According to r²SCAN+rVV10, monoclinic Hf3Zr3CN5 in P2/m, no. 10 has a N(E) within ~0.4 eV of EF of 0.284 states/eV per atom.
At the MACE-MPA-0 (machine-learned potential) level, Li2TaSbO6 in R3 (+1.5% shear strain between [0001] and [11-20]) shows an energy relative to the unstrained structure of 0.833 meV atom⁻¹ and a shearing stress (τ) of 1.642 GPa.
According to PBE0@PBE, CaAgOF in P4/nmm has a theoretical minimum direct band gap of 2.173 eV.
According to PBE, InPS4 in I-4 (+1% uniaxial strain along [100]) has a lattice parameter c of 9.086 Å, a mass density of 2.892 g/cc, a mean nearest-neighbor separation of 2.137 Å, a min. In–1NN distance of 2.524 Å, a longest In bond length in the first coordination shell of 2.525 Å and a ⟨ε⊥⟩ of -0.199 %. Measurements on unstrained InPS4 (tetragonal, I-4) find c = 9.058 Å and a density of 3.16 g/cm³.
According to r2SCAN, monoclinic Ga5AlAs6 in Cm, no. 8 ((001) plane strained biaxially by +0.5%) has an electron band mass of 0.07 m0.
According to PBEsol, cubic Al3GaAs4 in P-43m, no. 215 ((111) plane strained biaxially by -2.25%) (remark: without LO-TO splitting) has a maximum zone-center phonon frequency (no LO-TO splitting) of 388 cm⁻¹.
At the HSE06@PBE level, SnGeO4 in Pmn21 shows a theoretical minimum direct band gap of 2.789 eV.
According to r2SCAN, orthorhombic Ge3Si5 in Cmm2, no. 35 has a cell parameter a of 7.802 Å, a unit-cell parameter b of 7.808 Å, a lattice parameter c of 5.518 Å, a mass density of 3.540 g/cc and a mean nearest-neighbor separation of 2.377 Å.
According to PBE, orthorhombic magnesium hafnate in Cmce, no. 64 (remark: doubtful: it includes the strain energy of another functional's geometry) has a heat of formation of -3.11 eV per atom.
According to PBEsol, orthorhombic SnSi in Pmma, no. 51 ((010) plane strained biaxially by -1%) has a N(E) within ~0.2 eV of EF of 0.139 states/eV per atom, an energy relative to the unstrained structure of 1.507 meV atom⁻¹ and a ⟨σ∥⟩ (tension positive) of -0.912 GPa.
At the PBEsol level, tetragonal PZT 50/50 in P4mm, no. 99 shows a ΔE (vs. Amm2 phase) of -11.56 meV atom⁻¹.
According to PBE, CsCl-type AgLa ((001) plane strained biaxially by +2%) has a mass density of 7.250 g/cc, a mean nearest-neighbor separation of 3.326 Å, a min. La–1NN distance of 3.326 Å, a longest La bond length in the first coordination shell of 3.326 Å and an out-of-plane strain ε⊥ for the (001) orientation of -3.393 %.